DFT results

Q: What does r2SCAN+rVV10 give for the band of the O-H stretch of hydrogen-bonded OH bonded to Si (the lower in wavenumber of 2 such; one mode per cell) at the reacting site after the step O-H* + RuCpEt(CO)2 → O-Ru(C5H5)(CO)2* + C2H6 on OH-terminated α-cristobalite SiO₂(101) with 4.9 single Si-OH groups per nm² (1.6 nm² cell) (remark: such values missed their lab check in r2SCAN+rVV10; the product may have lower forms)?
A: The harm. freq. is 3471 cm⁻¹ and the harmonic wavenumber with deuterium substituted for hydrogen is 2531 cm⁻¹.

Task: estimate the PBEsol at r2SCAN's lattice result for hydrogen in an interstitial position in tetragonal SrTiO₃ (charge +1, C1 but nearly C2v symmetry, local vibrational mode: the highest of 2, mainly a stretch of O-H) (remark: the perfect host has unstable modes in r2SCAN).
Answer: harm. freq. 3339 cm⁻¹

Q: What does rev-vdW-DF2 give for the band of the O-H stretch of OH bonded to Ge (one mode per cell) at the reacting site after the step H2O(g) → OH* + H* (at neighbouring atoms of two dimers in one row (bare Ge and bare Ge)) on bare silicon (001) surface with a 2×1 reconstruction (2.4 nm² cell) (remark: the product may have lower forms)?
A: The harm. freq. is 3639 cm⁻¹.

Q: What does HSE06 at r2SCAN's lattice give for the aluminum–aluminum complex (Al_La–Al_La) in hexagonal La₂O₃ in #164 (charge 0, Ci but nearly C2h symmetry, local vibrational mode: the 3rd highest of 7) (remark: its lab check passed, but had no case like this)?
A: The harm. freq. is 714 cm⁻¹.